Computed values

Ti→Al substitution (Ti in place of Al) at the Σ3 (112)[1-10] symmetric tilt GB in CsCl-structure IrAl (one solute atom per 0.88 nm²) was studied in PBEsol (remark: not checked against measurements), where its segregation energy from a substitutional site in bulk IrAl (negative if bound) (most stable site) equals -0.30 eV.